PBE predicts that AgCu3O2 (space group R-3m) has a hole effective mass (harmonic mean over directions) of 0.571 m_0. r2SCAN predicts that GeTiO4 (space group No. 65) has a hole effective mass (harmonic mean over directions) of 1.663 m_0. PBEsol+U predicts that Ba2TiSnO6 (space group Amm2) (+0.8% uniaxial strain along [001]) (remark: doubtful) has a hole effective mass (harmonic mean over directions) of 1.093 m_0. r2SCAN predicts that HfZr3O8 (space group C2/m) (remark: doubtful) has a hole effective mass (harmonic mean over directions) of 0.708 m_0. PBEsol gives Y2MgZrO6 (space group No. 14) (keeping the Y2CdZrO6 lattice) a hole effective mass (harmonic mean over directions) of 1.311 m_0. LAK predicts that BaSr2Ti3O9 (space group No. 123) (+3% strain along the [110] axis, no transverse cell relaxation) has a hole effective mass (harmonic mean over directions) of 1.229 m_0. GLLB-SC gives a two-dimensional crystal of copper aluminum telluride (CuAlTe2) (+3% in-plane uniaxial strain perpendicular to the shortest lattice vector) (remark: doubtful) a hole effective mass (harmonic mean over directions) of 0.373 m_0. PBEsol gives Mg2HgZn3Te6 (space group No. 156) a hole effective mass (harmonic mean over directions) of 0.202 m_0. PBE+D3 predicts that ZnCd2Se2Te (space group No. 156) has a hole effective mass (harmonic mean over directions) of 0.160 m_0. AM05 predicts that Ba2ZrSnO6 (space group No. 123) (remark: doubtful) has a hole effective mass (harmonic mean over directions) of 1.116 m_0. PBE gives BaSnTi2O6 (space group Amm2) (remark: doubtful) a hole effective mass (harmonic mean over directions) of 1.300 m_0. PBE+D3(BJ) predicts that LiAgCl2 (space group No. 166) has a hole effective mass (harmonic mean over directions) of 0.992 m_0, a GH of 13.67 GPa, a Hill-averaged Young's modulus of 36.93 GPa, an elastic modulus C11 of 56.89 GPa and an elastic modulus C12 of 26.93 GPa. PBE predicts that ordered Ba0.5Sr0.5ZrO3 (space group No. 123) (remark: doubtful) has a hole effective mass (harmonic mean over directions) of 1.228 m_0. PBE gives ordered CdS0.75Se0.25 (space group No. 215) (+2% strain along the [110] axis, no transverse cell relaxation) a hole effective mass (harmonic mean over directions) of 0.240 m_0, an E_strain of 2.143 meV atom⁻¹ and a uniaxial stress (+ tensile, − compressive) of 1.531 GPa. PBEsol predicts that Lu3CuS3Te2 (space group P-62m) has a hole effective mass (harmonic mean over directions) of 0.544 m_0. PBEsol gives Cu2InScO4 (space group No. 164) (remark: doubtful) a hole effective mass (harmonic mean over directions) of 2.162 m_0. GFN1-xTB (tight binding) gives B3NP2 (space group No. 44) a hole effective mass (harmonic mean over directions) of 0.318 m_0, a GH of 169.3 GPa, a Hill-averaged Young's modulus of 399.4 GPa, a VRH Poisson's ratio of 0.180 and a theoretical Vickers hardness (Hv, empirical model) of 25.56 GPa. PBEsol gives a two-dimensional crystal of ordered Hf0.5Zr0.5PBr (remark: doubtful) a hole effective mass (harmonic mean over directions) of 0.714 m_0. PBE+D3(BJ) predicts that ordered Mg0.5Zn0.5Cl2 (space group No. 10) (remark: doubtful) has a hole effective mass (harmonic mean over directions) of 1.913 m_0. optB88-vdW predicts that Rb3Cl2I (space group No. 187) has a hole effective mass (harmonic mean over directions) of 1.326 m_0. LDA predicts that ordered Zn0.5Cd0.5Ga0.5Al1.5O4 (space group No. 160) (ε_biax = -1.5% in the (0001) plane) has a hole effective mass (harmonic mean over directions) of 0.953 m_0. r2SCAN gives ordered Mg0.25Cd0.75S (space group No. 6) (keeping the MgZn3S4 lattice) a hole effective mass (harmonic mean over directions) of 0.519 m_0. r2SCAN predicts that GeBiSb3S7 (space group No. 156) has a hole effective mass (harmonic mean over directions) of 0.380 m_0. LDA gives a two-dimensional crystal of ZrSn2S3Se3 a hole effective mass (harmonic mean over directions) of 0.209 m_0.